DFT results

According to r2SCAN meta-GGA, Si in the symmetric tilt Σ3(112)/[1-10] GB of fcc Cu (Cu-site substitution at the site of greatest compression, GB area per solute 0.63 nm²) (remark: this method missed its lab check) has an E_seg relative to a substitutional site in bulk Cu (negative if bound) of -0.16 eV.